[r2SCAN+U+rVV10] Rb2AgFeCl6 (space group Fm-3m): 4p orbital population per Rb atom (occupied states) = 6.0, band center ε_4p − E_VBM of occupied Rb states = -9.87 eV, 4d orbital population per Ag atom (occupied states) = 9.8, band center ε_4d − E_VBM of occupied Ag states = -2.48 eV, 3d orbital population per Fe atom (occupied states) = 5.8, band center ε_3d − E_VBM of occupied Fe states = -6.64 eV
[r2SCAN] ScZrTi (space group Cmcm): 3d orbital population per Sc atom (occupied states) = 1.9, Sc 3d-band center vs. EF (occupied states) = -0.92 eV, 4d orbital population per Zr atom (occupied states) = 3.2, Zr 4d-band center vs. EF (occupied states) = -1.25 eV, 3d orbital population per Ti atom (occupied states) = 2.9, Ti 3d-band center vs. EF (occupied states) = -1.10 eV
[r2SCAN] YMg3Cu (space group I4mm): 4d orbital population per Y atom (occupied states) = 2.4, Y 4d-band center vs. EF (occupied states) = -1.49 eV, 3d orbital population per Cu atom (occupied states) = 9.8, Cu 3d-band center vs. EF (occupied states) = -3.17 eV
[r2SCAN] Ti2Mo4Al3C3 (space group C2/c): 2p orbital population per C atom (occupied states) = 3.1, C 2p-band center vs. EF (occupied states) = -5.09 eV
[r2SCAN] Ga2Sn (space group P63/mmc): 5p orbital population per Sn atom (occupied states) = 2.0, Sn 5p-band center vs. EF (occupied states) = -3.38 eV
[r2SCAN+U] Co2P3O10 (space group P21/m): 3d orbital population per Co atom (occupied states) = 6.9, band center ε_3d − E_VBM of occupied Co states = -3.77 eV, 3p orbital population per P atom (occupied states) = 1.1, band center ε_3p − E_VBM of occupied P states = -6.26 eV, 2p orbital population per O atom (occupied states) = 5.1, band center ε_2p − E_VBM of occupied O states = -3.76 eV
[r2SCAN] Ni2TiGe (space group Fm-3m): 4p orbital population per Ge atom (occupied states) = 3.4, Ge 4p-band center vs. EF (occupied states) = -4.58 eV
[r2SCAN] YSbS (space group I4/mmm): 4d orbital population per Y atom (occupied states) = 1.8, 5s orbital population per Sb atom (occupied states) = 1.6, Sb 5s-band center vs. EF (occupied states) = -9.60 eV, 5p orbital population per Sb atom (occupied states) = 3.4, 3p orbital population per S atom (occupied states) = 4.8, S 3p-band center vs. EF (occupied states) = -3.76 eV
[r2SCAN+rVV10] Sr6Sn2NF (space group Fm-3m): 2p orbital population per F atom (occupied states) = 5.8, band center ε_2p − E_VBM of occupied F states = -8.14 eV
[r2SCAN] Pd2CuGa (space group P4/mmm): 4d orbital population per Pd atom (occupied states) = 9.3, Pd 4d-band center vs. EF (occupied states) = -3.37 eV, 3d orbital population per Cu atom (occupied states) = 9.8, Cu 3d-band center vs. EF (occupied states) = -2.58 eV, 4s orbital population per Ga atom (occupied states) = 1.2, Ga 4s-band center vs. EF (occupied states) = -6.94 eV
[r2SCAN] Sc2Ti4Sn3C3 (space group C2/c): 3d orbital population per Sc atom (occupied states) = 1.9, 3d orbital population per Ti atom (occupied states) = 2.8, Ti 3d-band center vs. EF (occupied states) = -2.37 eV, 5s orbital population per Sn atom (occupied states) = 1.5, Sn 5s-band center vs. EF (occupied states) = -7.54 eV, 5p orbital population per Sn atom (occupied states) = 2.9
[r2SCAN] BiRhTe (space group Pmn21): 6s orbital population per Bi atom (occupied states) = 1.8, Bi 6s-band center vs. EF (occupied states) = -11.24 eV, 6p orbital population per Bi atom (occupied states) = 3.0, Bi 6p-band center vs. EF (occupied states) = -3.22 eV, 4d orbital population per Rh atom (occupied states) = 8.4, Rh 4d-band center vs. EF (occupied states) = -2.81 eV
[r2SCAN] TiZnInGa (space group Pmmm): 5p orbital population per In atom (occupied states) = 2.5, In 5p-band center vs. EF (occupied states) = -4.19 eV, 4s orbital population per Ga atom (occupied states) = 1.2, Ga 4s-band center vs. EF (occupied states) = -6.97 eV, 4p orbital population per Ga atom (occupied states) = 2.6, Ga 4p-band center vs. EF (occupied states) = -3.82 eV
[r2SCAN] La5PdSn2 (space group Pbam): 5d orbital population per La atom (occupied states) = 2.1, La 5d-band center vs. EF (occupied states) = -1.46 eV, 4f orbital population per La atom (occupied states) = 0.1, La 4f-band center vs. EF (occupied states) = -1.33 eV, 4d orbital population per Pd atom (occupied states) = 9.1, Pd 4d-band center vs. EF (occupied states) = -3.59 eV
[r2SCAN+U] Mn8PoO16 (space group P-1): 3d orbital population per Mn atom (occupied states) = 4.8, Mn 3d-band center vs. EF (occupied states) = -5.20 eV, 6p orbital population per Po atom (occupied states) = 2.6, Po 6p-band center vs. EF (occupied states) = -2.44 eV, 2p orbital population per O atom (occupied states) = 4.9, O 2p-band center vs. EF (occupied states) = -4.57 eV
[r2SCAN] Cd2Si(P2O7)2 (space group C2/c): 4d orbital population per Cd atom (occupied states) = 10, band center ε_4d − E_VBM of occupied Cd states = -5.46 eV, 3p orbital population per Si atom (occupied states) = 0.9, band center ε_3p − E_VBM of occupied Si states = -6.62 eV, 3p orbital population per P atom (occupied states) = 1.1, band center ε_3p − E_VBM of occupied P states = -5.57 eV
[r2SCAN+rVV10] AgCu2SnTe4 (space group I-42m): 5p orbital population per Sn atom (occupied states) = 2.2, 5s orbital population per Te atom (occupied states) = 1.8, Te 5s-band center vs. EF (occupied states) = -11.43 eV, 5p orbital population per Te atom (occupied states) = 4.5, Te 5p-band center vs. EF (occupied states) = -2.90 eV
[r2SCAN+U] YNiNpO6 (space group P-31c): 4d orbital population per Y atom (occupied states) = 1.0, band center ε_4d − E_VBM of occupied Y states = -2.99 eV, 3d orbital population per Ni atom (occupied states) = 8.2, band center ε_3d − E_VBM of occupied Ni states = -2.60 eV, 6d orbital population per Np atom (occupied states) = 1.7, band center ε_6d − E_VBM of occupied Np states = -3.99 eV
[r2SCAN] Mg2RhGe (space group P63/mmc): 4d orbital population per Rh atom (occupied states) = 8.7, Rh 4d-band center vs. EF (occupied states) = -2.64 eV, 4s orbital population per Ge atom (occupied states) = 1.6, Ge 4s-band center vs. EF (occupied states) = -9.06 eV, 4p orbital population per Ge atom (occupied states) = 3.5, Ge 4p-band center vs. EF (occupied states) = -3.26 eV
[r2SCAN] RbBrO3 (space group R3m): 4p orbital population per Rb atom (occupied states) = 6.0, band center ε_4p − E_VBM of occupied Rb states = -8.33 eV, 4p orbital population per Br atom (occupied states) = 2.4, band center ε_4p − E_VBM of occupied Br states = -5.71 eV, 2p orbital population per O atom (occupied states) = 4.8, band center ε_2p − E_VBM of occupied O states = -1.92 eV
[r2SCAN] YPd7Bi2 (space group I4/mmm): 6p orbital population per Bi atom (occupied states) = 3.1, Bi 6p-band center vs. EF (occupied states) = -3.72 eV
[r2SCAN+U] CrTi2V3(PO4)6 (space group P1): 3p orbital population per P atom (occupied states) = 1.0, band center ε_3p − E_VBM of occupied P states = -6.91 eV, 2p orbital population per O atom (occupied states) = 5.0, band center ε_2p − E_VBM of occupied O states = -4.72 eV
[r2SCAN] Ca8Pd2Al (space group C2/m): 4d orbital population per Pd atom (occupied states) = 9.7, Pd 4d-band center vs. EF (occupied states) = -3.00 eV, 3p orbital population per Al atom (occupied states) = 3.6, Al 3p-band center vs. EF (occupied states) = -1.05 eV
[r2SCAN+rVV10] LiSrInAs2 (space group C2/m): 5s orbital population per In atom (occupied states) = 1.1, band center ε_5s − E_VBM of occupied In states = -6.20 eV, 5p orbital population per In atom (occupied states) = 1.8, 4s orbital population per As atom (occupied states) = 1.6, band center ε_4s − E_VBM of occupied As states = -10.30 eV, 4p orbital population per As atom (occupied states) = 4.4
[r2SCAN+rVV10] C13H8N2OTe (space group C2): 2p orbital population per N atom (occupied states) = 3.8, band center ε_2p − E_VBM of occupied N states = -3.37 eV, 5s orbital population per Te atom (occupied states) = 1.7, band center ε_5s − E_VBM of occupied Te states = -9.36 eV, 5p orbital population per Te atom (occupied states) = 3.0, band center ε_5p − E_VBM of occupied Te states = -2.46 eV
[r2SCAN+U] K4NpO2(SO4)2Cl (space group P2/c): 3p orbital population per S atom (occupied states) = 1.2, band center ε_3p − E_VBM of occupied S states = -7.16 eV, 3p orbital population per Cl atom (occupied states) = 5.8, band center ε_3p − E_VBM of occupied Cl states = -1.68 eV, 2p orbital population per O atom (occupied states) = 4.8, band center ε_2p − E_VBM of occupied O states = -3.69 eV
[r2SCAN] Rh2AuSn (space group Fm-3m): 5p orbital population per Sn atom (occupied states) = 2.6, Sn 5p-band center vs. EF (occupied states) = -4.18 eV
[r2SCAN] ZrNi2Ga3 (space group P6/mmm): 4d orbital population per Zr atom (occupied states) = 2.9, Zr 4d-band center vs. EF (occupied states) = -2.32 eV, 3d orbital population per Ni atom (occupied states) = 8.9, Ni 3d-band center vs. EF (occupied states) = -2.25 eV, 4s orbital population per Ga atom (occupied states) = 1.0, Ga 4s-band center vs. EF (occupied states) = -7.79 eV
[r2SCAN] SrCuGaF6 (space group C2): 3d orbital population per Cu atom (occupied states) = 9.9, band center ε_3d − E_VBM of occupied Cu states = -0.57 eV, 4s orbital population per Ga atom (occupied states) = 0.4, band center ε_4s − E_VBM of occupied Ga states = -9.74 eV, 4p orbital population per Ga atom (occupied states) = 0.6, band center ε_4p − E_VBM of occupied Ga states = -7.92 eV
[r2SCAN] Ag2RuO4 (space group Pnma): 4d orbital population per Ag atom (occupied states) = 9.8, band center ε_4d − E_VBM of occupied Ag states = -2.35 eV, 4d orbital population per Ru atom (occupied states) = 5.5, band center ε_4d − E_VBM of occupied Ru states = -5.08 eV, 2p orbital population per O atom (occupied states) = 4.8, band center ε_2p − E_VBM of occupied O states = -3.96 eV
[r2SCAN] In5Ga5Sn (space group P-6m2): 5s orbital population per In atom (occupied states) = 1.4, In 5s-band center vs. EF (occupied states) = -4.29 eV, 5p orbital population per In atom (occupied states) = 1.5, In 5p-band center vs. EF (occupied states) = -3.84 eV, 4s orbital population per Ga atom (occupied states) = 1.2, Ga 4s-band center vs. EF (occupied states) = -5.60 eV
[r2SCAN] La4IrGe2 (space group C2/m): 4s orbital population per Ge atom (occupied states) = 1.4, Ge 4s-band center vs. EF (occupied states) = -8.04 eV, 4p orbital population per Ge atom (occupied states) = 2.9, Ge 4p-band center vs. EF (occupied states) = -1.91 eV